Simulation summary

compound & space group & case & theory & remark & result \\
\hline
uncoated AlN(10$\bar{1}$0) substrate & - & ordered monolayer of the thiol C10H5F17S (R-SH → RS* + H*, R = 1H,1H,2H,2H-perfluorodecyl, H* on a surface anion) & optB88-vdW on rev-vdW-DF2 geometries & this kind of calculation missed its lab check; at one density or more, a packing with broken molecules is lower, so the layer may not last & grafting density giving the lowest per-molecule energy (of 2.16, 2.59 and 3.24) 2.16 molecules/nm² \\
clean monoclinic ZrO$_{2}$(001) & - & ordered monolayer of the amine C8H19N (R-NH2 → RNH2*, R = octyl) & optB88-vdW on rev-vdW-DF2 geometries & not checked against measurements; the surface may rebuild to a lower form; a small difference, which magnifies errors; at one density or more, includes a rearrangement of the surface & incremental reaction energy per added molecule (2.48 → 3.73 nm⁻², negative if exothermic) -2.2 eV \\
orthorhombic perovskite PbZrO$_{3}$ & Pbam, #55 & nitrogen in an interstitial position & r2SCAN with HSE06 band edges & a lower state may be missing; such peaks were too low in GaN & E$_{em}$ (radiative e⁻ capture, initial charge 0) 0.98 eV \\
amorphous indium gallium zinc oxide with an atomic ratio of In:Ga:Zn = 1:3:6 & - & O atom (neighbours Zn at 1.85 Å (which has 3 O), Ga at 1.96 Å (5 O), Zn at 1.98 Å (4 O), Zn at 2.10 Å (4 O); 3.27 Å from the defect) at an O vacancy (charge 0; the missing O was bonded to 4 Zn; nearest metals Zn at 1.6 Å, Zn at 1.8 Å, Zn at 1.9 Å, Zn at 2.6 Å and Ga at 3.5 Å) & r²SCAN & such values missed their lab check; a learned potential made the glass; the sign means little, as η is near 1 & ¹⁷O QCC (C_Q) 1.47 MHz; quadrupolar asymmetry parameter η$_{Q}$ 0.81 \\